Calculations on a Σ27(115) grain boundary in Cu with S at interstitial site 1 with LDA (CP2K, on a learned potential's structure) yield a GB resistance-area product (RA) of 0.6236 fΩ m².